Relaxed structures from a DFT study of the aqueous equilibrium [Au(H2O)2]⁺ + C10H12N2O8⁴⁻ ⇌ [Au(C10H13N2O8)(OH)]³⁻ + H2O; ligand, in any protonation state: ethylenediaminetetraacetate

They can include metastable forms and fragments. Learned potentials proposed many of the starting structures.

A dissolved species (1 Au, 10 C, 14 H, 2 N and 9 O atoms, charge -3, singlet), relaxed in B3LYP-D4 in a continuum of water:
36
pbc="F F F"
Au -5.166 -1.465 -0.508
O 3.144 -1.167 0.468
C 3.788 -0.53 -0.401
O 4.913 -0.826 -0.878
C 3.181 0.786 -0.914
N 1.723 0.909 -0.621
C 1.291 2.337 -0.59
C 1.618 2.996 0.761
O 1.902 2.235 1.72
O 1.532 4.249 0.79
C 0.893 0.048 -1.526
C -0.528 -0.1 -0.986
N -0.532 -0.423 0.436
C -1.54 0.249 1.226
C -3.016 -0.123 1.013
O -3.27 -0.873 -0.004
O -3.864 0.326 1.801
C -0.341 -1.83 0.742
C 0.237 -2.153 2.134
O 0.768 -1.244 2.822
O 0.155 -3.369 2.478
H 3.325 0.9 -1.996
H 3.702 1.61 -0.408
H 0.203 2.383 -0.725
H 1.764 2.868 -1.425
H 1.398 -0.924 -1.578
H 0.899 0.5 -2.528
H -1.086 0.834 -1.134
H -1.036 -0.862 -1.606
H -1.475 1.336 1.055
H -1.329 0.097 2.295
H -1.272 -2.417 0.622
H 0.379 -2.253 0.023
O -7.011 -2.067 -1.038
H -6.918 -2.579 -1.855
H 1.566 0.54 0.338

A dissolved species (1 Au, 10 C, 14 H, 2 N and 9 O atoms, charge -3, singlet), relaxed in B3LYP-D4 in a continuum of water:
36
pbc="F F F"
Au -2.06 0.009 1.655
O -3.253 1.547 1.013
C -3.089 2.252 -0.057
O -3.883 3.162 -0.349
C -1.955 1.941 -1.04
N -0.73 1.423 -0.465
C -0.008 2.357 0.385
C 0.757 3.538 -0.258
O 1.536 4.161 0.521
O 0.562 3.832 -1.468
C 0.084 0.677 -1.426
C 1.2 -0.183 -0.834
N 0.791 -1.395 -0.116
C 0.219 -2.383 -1.015
C -0.495 -3.578 -0.366
O -0.618 -4.605 -1.079
O -0.964 -3.475 0.809
C 1.922 -1.948 0.618
C 2.375 -1.099 1.816
O 3.607 -0.953 2
O 1.48 -0.624 2.585
H -2.372 1.174 -1.714
H -1.81 2.851 -1.648
H -0.718 2.808 1.099
H 0.712 1.805 1.007
H 0.57 1.355 -2.155
H -0.6 0.047 -2.013
H 1.808 0.429 -0.153
H 1.877 -0.452 -1.676
H -0.552 -1.902 -1.637
H 0.975 -2.789 -1.72
H 1.638 -2.928 1.034
H 2.797 -2.12 -0.042
O -0.928 -1.513 2.452
H 0.032 -1.16 2.477
H -0.904 -2.26 1.757

A dissolved species (1 Au, 10 C, 12 H, 2 N and 8 O atoms, charge -3, singlet), relaxed in B3LYP-D4 in a continuum of water:
33
pbc="F F F"
Au -1.323 -1.463 1.14
O 1.517 2.203 3.816
C 0.874 1.48 3.001
O -0.372 1.524 2.829
C 1.716 0.441 2.234
N 1.181 -0.023 0.964
C 1.849 -1.234 0.526
C 1.486 -2.484 1.331
O 0.264 -2.669 1.703
O 2.371 -3.322 1.575
C 1.173 1.036 -0.042
C 0.414 0.715 -1.329
N -0.963 0.262 -1.152
C -1.825 1.256 -0.54
C -3.109 0.688 0.071
O -3.067 -0.43 0.715
O -4.163 1.339 -0.029
C -1.533 -0.234 -2.394
C -0.93 -1.535 -2.959
O -0.397 -2.366 -2.179
O -1.07 -1.7 -4.206
H 2.743 0.849 2.119
H 1.804 -0.419 2.919
H 2.953 -1.137 0.535
H 1.555 -1.461 -0.509
H 2.209 1.314 -0.34
H 0.746 1.933 0.427
H 0.457 1.628 -1.964
H 0.948 -0.064 -1.89
H -1.296 1.737 0.296
H -2.115 2.059 -1.246
H -2.601 -0.459 -2.23
H -1.499 0.536 -3.193

A dissolved species (1 Au, 10 C, 14 H, 2 N and 9 O atoms, charge -3, singlet), relaxed in B3LYP-D4 in a continuum of water:
36
pbc="F F F"
Au -4.97 -1.385 0.832
O -0.194 -2.516 0.688
C 0.964 -2.995 0.758
O 1.276 -4.21 0.853
C 2.143 -2.009 0.786
N 1.771 -0.641 0.318
C 2.69 0.397 0.87
C 2.315 0.773 2.314
O 1.183 0.417 2.727
O 3.174 1.442 2.941
C 1.62 -0.581 -1.173
C 0.89 0.692 -1.6
N -0.298 0.931 -0.79
C -0.549 2.317 -0.435
C -0.955 3.303 -1.555
O -1.285 4.461 -1.164
O -0.923 2.929 -2.757
C -1.469 0.172 -1.177
C -2.425 -0.168 -0.032
O -3.508 -0.741 -0.455
O -2.168 0.073 1.152
H 2.488 -1.934 1.826
H 2.979 -2.367 0.171
H 3.721 0.026 0.803
H 2.61 1.304 0.259
H 2.621 -0.639 -1.62
H 1.055 -1.474 -1.463
H 0.673 0.595 -2.68
H 1.555 1.559 -1.5
H 0.355 2.733 0.039
H -1.336 2.354 0.333
H -1.156 -0.794 -1.599
H -2.064 0.669 -1.967
O -6.416 -2.043 2.067
H 0.831 -0.425 0.704
H -7.195 -2.226 1.521

A dissolved species with 12 outer waters (1 Au, 10 C, 38 H, 2 N and 21 O atoms, charge -3, singlet), relaxed in B3LYP-D4 in a continuum of water:
72
pbc="F F F"
Au -3.766 -1.75 0.201
O 0.881 -2.309 -0.874
C 2.007 -2.729 -0.517
O 2.32 -3.924 -0.276
C 3.119 -1.699 -0.302
N 2.684 -0.292 -0.556
C 3.577 0.678 0.14
C 3.297 0.744 1.646
O 2.243 0.236 2.086
O 4.163 1.363 2.328
C 2.522 0.01 -2.019
C 1.664 1.261 -2.216
N 0.496 1.26 -1.342
C 0.166 2.537 -0.741
C -0.33 3.661 -1.668
O -0.652 4.746 -1.09
O -0.381 3.469 -2.909
C -0.637 0.478 -1.798
C -1.452 -0.164 -0.676
O -2.476 -0.829 -1.11
O -1.149 -0.043 0.517
H 3.452 -1.773 0.741
H 3.978 -1.913 -0.953
H 4.619 0.4 -0.06
H 3.404 1.68 -0.272
H 3.522 0.132 -2.456
H 2.043 -0.868 -2.464
H 1.409 1.318 -3.289
H 2.254 2.16 -1.993
H 1.049 2.929 -0.211
H -0.605 2.39 0.03
H -0.286 -0.347 -2.434
H -1.342 1.062 -2.419
O -5.097 -2.658 1.41
H 1.734 -0.163 -0.155
H -4.771 -3.575 1.555
O -7.553 -2.705 0.364
H -8.138 -2.913 1.106
H -6.634 -2.703 0.759
O -1.442 6.918 -2.564
H -1.162 6.156 -1.998
H -1.4 6.528 -3.462
O -5.518 -1.366 3.705
H -6.46 -1.493 3.89
H -5.358 -1.861 2.851
O 6.458 2.422 1.303
H 7.003 1.673 1.022
H 5.624 2.011 1.642
O -4.056 -5.243 1.775
H -4.602 -5.915 1.341
H -3.218 -5.209 1.24
O 3.739 1.625 5.013
H 3.888 1.524 4.039
H 4.576 1.972 5.354
O 0.463 -4.352 1.836
H 1.129 -4.362 1.116
H 0.355 -3.39 2.037
O -1.741 -5.152 0.372
H -0.976 -4.87 0.933
H -1.685 -4.572 -0.424
O -1.15 5.209 -4.819
H -0.358 5.382 -5.349
H -0.85 4.576 -4.109
O -1.315 -3.503 -1.835
H -0.454 -3.15 -1.486
H -1.897 -2.724 -1.794
O -0.464 5.062 1.599
H -0.665 5.999 1.739
H -0.527 4.936 0.616
O 0.17 -1.652 2.351
H -0.426 -1.22 1.704
H 0.986 -1.115 2.279
